Relaxed structures from a DFT study of interstitial H near the interface of Al2O3 on In-terminated InP(001)

They can include metastable forms and reference structures, such as a clean host or a free molecule. Learned potentials proposed many of the starting structures, and made any amorphous part.

A periodic cell (Al58H3In56O98P48, charge -1), relaxed in r2SCAN:
263
Lattice="11.8136 0 0 0 11.8136 0 0.3338 0.4991 31.6408" pbc="T T T"
In 0.508 0.134 0.08
O 7.99 10.902 0.093
In 9.12 3.211 0.152
In 2.826 3.304 0.221
In 6.164 0.117 0.426
In 9.103 9.307 0.866
In 2.943 9.108 1.043
P 4.544 4.817 1.566
P 10.517 4.857 1.565
P 7.514 1.883 1.68
P 7.453 7.554 1.686
P 1.597 1.731 1.827
P 4.617 10.694 2
P 10.726 10.856 1.953
P 1.396 7.546 2.115
In 0.095 3.319 3.111
In 5.973 3.355 3.128
In 9.025 0.416 3.215
In 8.995 6.153 3.173
In 3.152 6.176 3.291
In 6.09 9.06 3.294
In 3.064 0.39 3.377
In 0.141 9.25 3.484
P 4.618 1.858 4.741
P 10.456 1.9 4.73
P 1.616 4.68 4.707
P 7.485 4.739 4.699
P 7.567 10.65 4.678
P 4.568 7.682 4.799
P 10.398 7.66 4.753
P 1.657 10.71 4.896
In 6.064 0.297 6.163
In 0.088 0.392 6.219
In 3.074 3.251 6.22
In 8.949 3.293 6.209
In 0.134 6.192 6.159
In 6.058 6.201 6.225
In 8.969 9.168 6.215
In 3.105 9.167 6.28
P 1.594 1.806 7.728
P 7.503 1.778 7.693
P 4.549 4.736 7.695
P 10.453 4.751 7.689
P 1.583 7.673 7.69
P 7.496 7.705 7.717
P 4.586 10.669 7.712
P 10.448 10.661 7.679
In 11.908 9.162 9.142
In 3.062 0.3 9.17
In 8.97 0.298 9.167
In 6.013 3.25 9.159
In 11.909 3.27 9.177
In 3.06 6.198 9.156
In 8.986 6.226 9.162
In 6.015 9.165 9.189
P 7.495 4.744 10.631
P 4.537 7.657 10.65
P 1.553 10.64 10.637
P 4.529 1.788 10.651
P 10.447 1.768 10.657
P 1.561 4.76 10.653
P 10.455 7.686 10.662
P 7.498 10.635 10.661
In 6.025 0.32 12.109
In 3.025 3.264 12.095
In 8.969 3.269 12.097
In 6.025 6.195 12.14
In 2.998 9.108 12.064
In 8.952 9.134 12.125
In 11.893 0.276 12.156
In 11.902 6.201 12.164
P 4.498 10.59 13.47
P 1.532 1.831 13.593
P 7.496 1.822 13.578
P 4.516 4.708 13.59
P 10.43 4.699 13.641
P 7.529 7.634 13.647
P 1.55 7.694 13.643
P 10.384 10.604 13.632
In 3.055 0.283 14.9
In 6.008 9.207 14.966
In 8.934 0.339 15.075
In 5.963 3.219 15.076
In 3.023 6.158 15.055
In 11.784 9.068 15.134
In 11.856 3.227 15.18
In 8.975 6.12 15.18
P 4.649 1.508 16.446
P 4.625 7.625 16.448
P 1.436 10.777 16.371
P 7.294 10.801 16.468
P 7.449 4.607 16.644
P 1.578 4.734 16.595
P 10.417 1.683 16.671
P 10.509 7.484 16.753
In 2.975 9.145 17.461
In 8.819 9.143 17.546
In 3.028 2.945 17.648
In 6.319 6.447 17.968
In 0.319 0.429 18.19
In 8.839 3.008 18.184
O 1.481 7.978 18.356
In 6.023 0.364 18.454
In 0.495 6.173 18.483
O 7.292 8.126 18.597
O 1.486 2.037 18.774
O 7.759 1.414 19.136
O 4.405 3.322 19.151
H 9.585 4.087 19.311
O 2.634 10.17 19.316
O 8.581 10.262 19.36
O 4.276 0.681 19.742
O 3.293 5.978 19.671
Al 1.273 9.018 19.747
O 5.589 10.248 19.8
O 0.646 4.586 19.914
Al 7.101 9.306 19.919
Al 4.532 4.827 19.999
O 6.003 5.836 19.962
O 11.37 9.335 19.98
O 11.505 11.781 20.109
Al 1.066 2.908 20.237
Al 10.057 10.66 20.33
Al 3.937 10.849 20.329
O 11.677 6.932 20.621
Al 4.326 2.229 20.735
Al 7.907 1.411 20.949
O 11.348 2.459 20.992
O 6.193 2.169 21.105
O 2.207 8.324 21.096
O 2.539 2.914 21.222
Al 3.007 6.795 21.152
O 9.471 0.443 21.329
Al 0.366 5.479 21.405
O 7.089 8.231 21.374
Al 6.127 6.713 21.545
Al 10.902 8.324 21.489
O 4.686 4.006 21.582
O 9.505 9.534 21.598
O 8.468 3.049 21.691
Al 11.31 0.799 21.817
O 3.132 10.629 21.994
Al 10.192 3.241 22.129
Al 6.623 3.661 22.12
O 2.034 5.631 22.137
O 4.463 6.889 22.137
O 7.233 11.929 22.104
O 4.214 1.152 22.322
O 10.837 4.872 22.397
O 1.182 0.884 22.542
O 6.839 5.423 22.545
Al 2.988 4.053 22.593
O 9.79 7.367 22.618
Al 2.095 9.24 22.634
Al 8.4 8.551 22.67
O 0.274 9.042 22.664
Al 5.887 1.042 22.796
Al 8.876 11.496 22.999
Al 2.797 12.119 22.987
O 10.771 11.441 23.207
O 10.906 2.259 23.426
O 6.415 2.649 23.557
O 1.524 3.7 23.748
Al 10.146 6.003 23.651
O 2.805 8.077 23.791
O 8.452 9.963 23.845
O 4.062 4.712 23.88
Al 0.971 2.008 23.963
Al 3.72 6.528 23.994
O 7.523 7.679 23.997
Al 11.693 10.195 23.978
O 8.731 1.104 24.125
O 1.706 10.304 24.242
Al 7.112 5.997 24.254
O 8.828 5.166 24.442
O 2.72 1.212 24.529
O 6.071 0.398 24.555
O 11.629 6.331 24.583
Al 7.231 1.714 24.791
Al 1.093 5.075 24.871
O 5.23 6.818 24.853
Al 10.198 1.603 25.088
Al 2.306 8.937 25.267
Al 8.077 8.931 25.277
O 11.987 1.375 25.402
Al 4.935 4.509 25.406
O 6.675 4.732 25.418
O 2.519 5.935 25.39
O 10.901 9.53 25.394
O 6.263 9.532 25.554
O 9.346 7.564 25.743
Al 8.418 4.102 25.9
Al 11.268 7.731 25.88
O 10.123 3.286 25.963
Al 5.301 8.144 26.049
Al 6.007 11.21 26.031
Al 3.622 1.345 26.057
O 4.537 2.912 26.131
O 7.729 2.471 26.237
O 0.975 4.215 26.428
O 1.142 8.279 26.385
O 3.629 8.706 26.381
O 9.64 0.432 26.451
O 4.49 11.753 26.703
O 8.48 9.718 26.872
Al 10.177 10.485 26.871
Al 0.677 0.911 26.992
O 4.397 5.274 27.022
Al 11.349 3.534 27.23
Al 2.511 5.039 27.186
O 10.997 6.469 27.168
Al 9.234 6.618 27.234
O 6.435 7.437 27.241
O 2.321 1.368 27.292
O 11.967 11.123 27.252
O 8.559 5.017 27.437
O 6.866 12.046 27.384
Al 8.352 1.256 27.579
Al 2.482 8.035 27.779
Al 4.739 3.579 27.908
O 11.467 1.934 28.027
O 1.771 6.382 28.126
Al 7.539 8.864 28.231
Al 5.462 6.289 28.271
O 2.998 3.721 28.381
O 10.725 9.349 28.358
Al 5.348 12.056 28.543
O 4.831 1.986 28.605
O 6.081 4.585 28.646
Al 11.917 6.081 28.596
O 4.046 7.488 28.558
O 8.687 7.486 28.601
O 5.951 9.688 28.591
O 8.491 2.643 28.745
O 11.664 4.343 28.801
Al 12.11 10.312 28.799
Al 3.025 1.805 28.924
Al 7.819 4.223 28.917
O 1.904 9.493 28.854
O 9.184 12.088 28.993
O 3.648 11.849 29.315
Al 10.619 1.193 29.43
Al 9.905 8.358 29.635
Al 5.075 8.524 29.562
O 10.985 6.84 29.804
O 8.37 9.517 29.756
O 6.052 7.08 29.915
O 11.722 11.664 29.921
Al 2.942 10.439 29.987
Al 8.044 11.2 30.003
O 6.44 11.994 30.026
O 1.717 2.023 30.122
Al 0.605 3.418 30.148
O 8.091 4.833 30.605
O 10.911 2.46 30.721
H 1.784 7.452 30.726
O 4.111 9.334 30.736
H 4.366 2.963 30.912
O 1.351 4.597 31.179
O 10.636 8.764 31.238
O 2.086 10.822 31.461
In 6.797 6.245 31.633
In 12.128 7.096 31.6

A periodic cell (Al58H3In56O98P48, charge +1), relaxed in r2SCAN:
263
Lattice="11.8136 0 0 0 11.8136 0 0.3338 0.4991 31.6408" pbc="T T T"
In 0.589 0.126 0.062
In 8.965 2.978 0.056
In 11.715 6.007 0.19
O 7.852 10.762 0.153
In 2.867 3.347 0.391
In 6.027 11.809 0.437
In 2.927 8.997 0.982
In 8.882 9.175 1.035
P 4.497 4.959 1.522
P 7.361 1.791 1.635
P 10.207 4.598 1.679
P 1.51 1.718 1.83
P 10.655 10.738 1.785
P 1.307 7.379 1.861
P 7.28 7.489 1.972
P 4.484 10.61 2.021
In 5.818 3.38 3.035
In 8.927 0.29 3.13
In 11.754 3.161 3.212
In 2.99 5.982 3.251
In 11.837 9.106 3.327
In 2.945 0.333 3.397
In 8.872 6.072 3.354
In 5.859 9.039 3.471
P 10.307 1.718 4.733
P 4.54 1.809 4.686
P 1.455 4.589 4.724
P 7.343 4.602 4.731
P 7.481 10.586 4.674
P 4.338 7.545 4.806
P 10.372 7.586 4.757
P 1.531 10.55 4.791
In 11.813 0.232 6.197
In 5.97 0.256 6.155
In 2.983 3.165 6.202
In 8.839 3.171 6.226
In 5.917 6.113 6.223
In 11.861 6.111 6.223
In 8.893 9.091 6.208
In 2.968 9.088 6.298
P 1.5 1.693 7.669
P 7.404 1.686 7.711
P 4.439 4.643 7.692
P 10.347 4.648 7.675
P 1.487 7.596 7.723
P 7.399 7.619 7.666
P 4.491 10.598 7.668
P 10.36 10.562 7.684
In 11.837 3.174 9.149
In 8.889 6.148 9.144
In 2.984 0.229 9.153
In 8.896 0.217 9.176
In 5.925 3.182 9.168
In 2.986 6.123 9.172
In 5.936 9.1 9.156
In 11.82 9.086 9.174
P 4.448 1.711 10.637
P 10.382 1.693 10.641
P 1.482 4.671 10.629
P 7.417 4.675 10.619
P 4.479 7.592 10.629
P 10.364 7.597 10.648
P 1.488 10.574 10.625
P 7.42 10.553 10.642
In 2.949 9.053 12.05
In 5.966 0.258 12.094
In 2.965 3.203 12.085
In 8.915 3.211 12.079
In 5.97 6.143 12.134
In 11.841 6.13 12.145
In 8.887 9.069 12.115
In 11.842 0.219 12.15
P 4.449 10.533 13.457
P 1.482 1.773 13.582
P 7.445 1.762 13.552
P 4.465 4.648 13.569
P 10.38 4.636 13.624
P 1.502 7.63 13.611
P 7.48 7.576 13.639
P 10.332 10.543 13.608
In 3.022 0.241 14.886
In 5.974 9.166 14.95
In 8.901 0.296 15.049
In 2.99 6.114 15.032
In 5.928 3.171 15.056
In 11.754 9.021 15.104
In 11.825 3.187 15.165
In 8.94 6.067 15.162
P 1.405 10.73 16.346
P 4.622 1.463 16.435
P 4.602 7.577 16.423
P 7.267 10.763 16.45
P 10.385 1.643 16.648
P 7.415 4.564 16.627
P 1.554 4.694 16.576
P 10.482 7.442 16.728
In 2.969 9.117 17.425
In 8.806 9.116 17.516
In 3.031 2.929 17.636
In 6.316 6.429 17.94
In 0.321 0.421 18.142
In 8.821 2.983 18.157
O 1.49 7.947 18.341
In 6.028 0.342 18.432
In 0.465 6.163 18.429
O 7.29 8.101 18.588
O 1.483 2.022 18.763
O 7.739 1.408 19.149
O 4.422 3.303 19.14
H 9.573 4.037 19.306
O 2.657 10.151 19.287
O 8.593 10.244 19.336
O 3.323 5.967 19.648
Al 1.297 8.998 19.721
O 4.303 0.674 19.759
O 5.607 10.237 19.795
O 0.643 4.59 19.888
O 6.035 5.818 19.95
Al 7.113 9.291 19.896
Al 4.559 4.815 19.971
O 11.404 9.349 19.966
O 11.505 11.792 20.074
Al 1.071 2.914 20.211
Al 10.071 10.655 20.289
Al 3.953 10.834 20.303
O 11.698 6.95 20.608
Al 4.334 2.229 20.725
Al 7.918 1.424 20.952
O 11.37 2.467 21.015
O 6.207 2.182 21.148
Al 3.031 6.788 21.121
O 2.239 8.321 21.079
O 2.547 2.924 21.197
O 9.487 0.458 21.322
Al 0.385 5.493 21.369
O 7.117 8.236 21.374
Al 6.147 6.717 21.511
Al 10.941 8.345 21.472
O 4.7 4.018 21.569
O 9.543 9.549 21.578
O 8.481 3.065 21.72
Al 11.344 0.781 21.752
O 3.156 10.642 21.974
Al 10.215 3.26 22.138
Al 6.649 3.693 22.116
O 2.049 5.636 22.121
O 4.483 6.879 22.117
O 7.262 11.981 22.161
O 4.216 1.192 22.346
O 10.875 4.895 22.397
O 1.199 0.901 22.537
Al 3.008 4.063 22.55
O 6.86 5.456 22.551
O 9.835 7.4 22.617
Al 8.443 8.58 22.647
Al 2.141 9.242 22.606
O 0.318 9.063 22.656
Al 5.893 1.094 22.8
Al 8.922 11.544 22.995
Al 2.811 12.119 22.984
O 10.817 11.482 23.195
O 10.923 2.341 23.478
O 6.4 2.728 23.606
Al 10.186 6.033 23.635
O 1.573 3.709 23.749
O 2.872 8.101 23.778
O 8.532 10.002 23.83
Al 0.965 2.037 23.935
O 4.092 4.709 23.861
Al 11.751 10.232 23.949
Al 3.787 6.538 23.97
O 7.609 7.73 24.021
O 8.776 1.126 24.165
Al 7.126 6.061 24.246
O 1.765 10.323 24.23
O 8.862 5.221 24.44
O 6.085 0.464 24.589
O 2.743 1.174 24.551
O 11.647 6.36 24.616
Al 7.274 1.757 24.788
Al 1.12 5.104 24.826
O 5.315 6.916 24.765
Al 10.239 1.673 25.111
Al 2.385 8.962 25.241
Al 5.044 4.286 25.253
O 2.541 5.974 25.345
Al 8.194 8.98 25.251
O 12.025 1.438 25.412
O 6.715 4.771 25.412
O 10.983 9.579 25.396
O 6.385 9.618 25.571
O 9.434 7.616 25.768
Al 8.468 4.154 25.871
Al 11.348 7.778 25.881
Al 5.422 8.221 25.944
O 10.161 3.349 26.007
Al 3.657 1.29 26.054
O 4.637 2.807 26.121
Al 6.08 11.278 26.052
O 7.777 2.521 26.236
O 0.997 4.285 26.423
O 1.236 8.319 26.388
O 3.735 8.706 26.367
O 9.708 0.503 26.516
O 4.446 5.202 26.817
Al 10.28 10.561 26.841
O 4.557 11.751 26.776
O 8.606 9.766 26.852
Al 0.746 0.994 26.983
Al 2.568 5.06 27.079
O 6.548 7.434 27.146
Al 9.302 6.669 27.232
O 12.059 11.186 27.214
O 2.392 1.401 27.319
Al 11.389 3.625 27.256
O 11.069 6.606 27.276
O 8.611 5.085 27.403
O 6.93 12.089 27.423
Al 8.395 1.331 27.614
Al 2.624 8.051 27.731
Al 4.789 3.601 27.851
Al 5.475 6.232 27.885
O 11.552 2.022 28.047
O 1.938 6.412 28.095
Al 7.687 8.964 28.189
O 3.058 3.78 28.316
O 10.843 9.412 28.388
Al 5.387 12.175 28.548
O 6.111 4.702 28.581
Al 12.096 6.202 28.616
O 4.244 7.389 28.556
O 6.089 9.585 28.621
O 4.893 2.078 28.657
O 8.766 7.484 28.675
Al 0.461 10.34 28.717
O 8.416 2.717 28.774
O 11.687 4.48 28.839
O 2.052 9.498 28.808
Al 7.851 4.325 28.86
Al 3.07 1.908 28.95
O 9.235 12.217 29.09
Al 10.753 1.189 29.421
O 3.702 11.937 29.355
Al 10.005 8.428 29.619
Al 5.183 8.489 29.578
O 8.528 9.64 29.647
O 11.576 7.238 29.908
O 11.857 11.664 29.87
Al 3.04 10.482 29.962
Al 8.085 11.266 30.034
O 6.452 11.996 30.017
O 1.737 2.129 30.122
Al 0.604 3.485 30.16
O 6.155 7.191 30.393
O 8.371 4.967 30.464
O 10.946 2.476 30.7
O 4.145 9.304 30.678
H 4.233 2.929 30.948
H 5.574 6.653 30.972
O 1.333 4.731 31.182
In 8.041 6.815 31.379
O 9.749 8.067 31.36
O 2.118 10.782 31.415

A periodic cell (Al58H3In56O98P48, charge -1), relaxed in r2SCAN:
263
Lattice="11.8136 0 0 0 11.8136 0 0.3338 0.4991 31.6408" pbc="T T T"
In 0.452 0.151 0.018
O 7.963 10.88 0.064
In 9.062 2.988 0.228
In 11.499 6.348 0.217
In 6.12 0.032 0.414
In 2.766 3.463 0.366
In 2.945 9.128 1.037
In 8.943 9.27 1.019
P 4.464 5.029 1.524
P 7.366 1.83 1.727
P 10.227 4.729 1.739
P 1.462 1.78 1.799
P 1.317 7.493 1.895
P 7.165 7.71 1.852
P 10.63 10.894 1.902
P 4.54 10.727 2.048
In 5.793 3.463 3.034
In 11.801 3.298 3.212
In 8.72 6.267 3.234
In 8.93 0.404 3.256
In 3.017 6.113 3.262
In 11.83 9.212 3.347
In 2.939 0.442 3.351
In 6.008 9.18 3.507
P 4.505 1.911 4.711
P 7.318 4.734 4.719
P 10.312 7.681 4.735
P 10.34 1.883 4.784
P 1.479 4.722 4.759
P 4.365 7.709 4.808
P 1.538 10.667 4.808
P 7.477 10.773 4.829
In 11.816 0.345 6.2
In 5.938 0.417 6.221
In 2.976 3.279 6.219
In 8.827 3.323 6.217
In 5.891 6.231 6.208
In 11.826 6.235 6.195
In 8.897 9.193 6.228
In 2.969 9.197 6.298
P 1.501 1.795 7.702
P 4.441 4.751 7.719
P 10.344 4.769 7.699
P 1.47 7.702 7.729
P 7.393 7.711 7.689
P 4.476 10.703 7.711
P 10.371 10.666 7.712
P 7.407 1.841 7.753
In 11.824 3.273 9.149
In 2.971 0.326 9.178
In 8.887 0.322 9.168
In 5.921 3.305 9.2
In 2.964 6.222 9.166
In 8.88 6.251 9.16
In 5.93 9.191 9.161
In 11.819 9.182 9.185
P 1.477 4.758 10.647
P 4.471 7.676 10.643
P 4.45 1.803 10.664
P 10.379 1.78 10.658
P 7.422 4.776 10.664
P 10.364 7.69 10.676
P 7.421 10.643 10.654
P 1.483 10.659 10.66
In 5.962 0.334 12.101
In 2.954 3.283 12.095
In 8.913 3.287 12.093
In 2.944 9.126 12.061
In 8.879 9.154 12.126
In 11.827 0.298 12.162
In 5.957 6.232 12.15
In 11.831 6.207 12.155
P 4.451 10.598 13.474
P 1.48 1.839 13.6
P 7.45 1.826 13.57
P 4.461 4.719 13.586
P 10.382 4.701 13.648
P 1.5 7.696 13.63
P 10.326 10.614 13.635
P 7.479 7.651 13.662
In 3.013 0.295 14.896
In 2.979 6.17 15.046
In 5.965 9.225 14.967
In 8.896 0.36 15.075
In 5.923 3.23 15.056
In 11.746 9.077 15.114
In 11.822 3.24 15.18
In 8.93 6.124 15.174
P 4.635 1.505 16.429
P 4.599 7.624 16.438
P 1.403 10.773 16.365
P 7.274 10.802 16.474
P 7.413 4.604 16.638
P 1.556 4.735 16.593
P 10.396 1.691 16.673
P 10.485 7.483 16.741
In 2.952 9.145 17.437
In 8.806 9.143 17.534
In 3.035 2.957 17.627
In 6.299 6.455 17.953
In 0.309 0.437 18.176
In 8.825 3.024 18.174
In 6.035 0.363 18.432
O 1.49 7.954 18.357
In 0.452 6.176 18.455
O 7.291 8.118 18.596
O 1.509 2.024 18.754
O 7.781 1.4 19.126
O 4.431 3.295 19.136
H 9.567 4.108 19.304
O 2.654 10.146 19.313
O 8.609 10.236 19.37
O 4.301 0.654 19.73
O 3.36 5.965 19.661
Al 1.302 8.991 19.748
O 5.609 10.219 19.816
O 0.687 4.581 19.89
Al 7.121 9.29 19.923
Al 4.583 4.798 19.981
O 6.054 5.806 19.954
O 11.401 9.318 19.992
O 11.534 11.764 20.103
Al 1.098 2.901 20.211
Al 10.092 10.641 20.324
Al 3.965 10.819 20.315
O 11.702 6.919 20.618
Al 4.35 2.204 20.713
Al 7.944 1.382 20.933
O 11.38 2.444 20.957
O 6.225 2.136 21.099
Al 3.06 6.772 21.14
O 2.244 8.294 21.094
O 2.569 2.899 21.204
O 9.51 0.425 21.329
Al 0.416 5.466 21.381
O 7.133 8.208 21.378
Al 6.171 6.687 21.528
Al 10.942 8.314 21.492
O 4.726 3.98 21.567
O 9.545 9.536 21.618
O 8.5 3.027 21.679
Al 11.346 0.789 21.808
O 3.175 10.595 21.989
Al 10.231 3.225 22.096
Al 6.66 3.634 22.103
O 2.079 5.609 22.124
O 4.511 6.866 22.139
O 7.27 11.896 22.089
O 4.242 1.131 22.302
O 10.896 4.849 22.382
O 1.228 0.855 22.519
O 6.878 5.399 22.533
Al 3.032 4.034 22.57
O 9.837 7.355 22.616
Al 2.141 9.208 22.631
Al 8.441 8.533 22.67
O 0.32 9.02 22.669
Al 5.919 1.016 22.76
Al 8.918 11.46 22.983
Al 2.838 12.086 22.968
O 10.813 11.423 23.224
O 10.958 2.217 23.373
O 6.438 2.624 23.546
Al 10.207 5.982 23.628
O 1.579 3.672 23.741
O 2.863 8.052 23.793
Al 1.03 1.979 23.937
O 4.114 4.686 23.863
O 8.494 9.94 23.859
Al 3.791 6.506 23.99
O 7.588 7.651 24.006
Al 11.743 10.172 23.982
O 8.762 1.085 24.094
Al 7.174 5.969 24.232
O 1.759 10.277 24.243
O 8.885 5.134 24.389
O 2.767 1.177 24.512
O 6.095 12.172 24.528
O 11.676 6.301 24.588
Al 7.258 1.677 24.766
Al 1.141 5.044 24.858
O 5.298 6.8 24.856
Al 10.265 1.549 25.02
Al 2.375 8.92 25.263
Al 8.152 8.89 25.28
O 12.046 1.339 25.365
Al 5.016 4.422 25.352
O 6.748 4.686 25.382
O 2.575 5.897 25.381
O 10.96 9.477 25.395
O 6.334 9.485 25.59
Al 8.498 4.044 25.818
O 9.406 7.505 25.761
O 10.186 3.238 25.881
Al 11.337 7.694 25.882
Al 3.651 1.304 26.045
Al 6.024 11.17 25.996
O 4.613 2.844 26.097
Al 5.38 8.095 26.078
O 7.775 2.421 26.218
O 1.004 4.208 26.425
O 1.218 8.246 26.38
O 3.702 8.681 26.384
O 9.709 12.161 26.37
O 4.517 11.711 26.7
O 8.57 9.65 26.884
Al 10.261 10.442 26.874
Al 0.723 0.908 26.972
O 4.484 5.217 26.964
Al 2.579 5.011 27.139
Al 11.36 3.526 27.207
O 11.082 6.481 27.218
Al 9.318 6.556 27.245
O 12.05 11.099 27.208
O 2.366 1.369 27.286
O 6.546 7.349 27.264
O 6.889 11.989 27.342
O 8.69 4.93 27.368
Al 8.433 1.101 27.473
Al 2.551 8.009 27.758
Al 4.814 3.529 27.855
O 11.501 1.929 27.974
O 1.885 6.348 28.119
Al 5.542 6.164 28.183
Al 7.658 8.809 28.232
O 3.077 3.713 28.325
O 10.801 9.364 28.39
O 6.238 4.473 28.522
O 4.139 7.409 28.521
Al 5.361 12.074 28.518
O 4.871 1.977 28.61
O 8.828 2.466 28.599
Al 12.047 6.065 28.61
O 6.063 9.534 28.63
O 8.82 7.4 28.671
Al 7.99 4 28.772
O 11.657 4.352 28.794
Al 0.368 10.353 28.785
Al 3.041 1.855 28.935
O 1.956 9.458 28.856
O 9.209 11.928 28.906
Al 10.51 1.268 29.334
O 3.671 11.853 29.303
Al 5.102 8.453 29.566
Al 10.027 8.406 29.695
O 11.388 7.047 29.841
O 8.438 9.457 29.755
O 11.716 11.722 29.846
O 6.016 6.889 30.007
Al 2.98 10.44 29.978
Al 8.06 11.139 29.985
O 6.453 11.942 29.978
O 1.716 2.103 30.103
Al 0.569 3.457 30.185
O 8.384 4.499 30.382
O 10.914 2.428 30.719
H 5.572 6.416 30.741
O 4.111 9.277 30.706
H 4.179 3.113 30.901
O 1.24 4.756 31.168
In 8.192 6.54 31.208
O 10.488 8.636 31.416
O 2.084 10.839 31.42
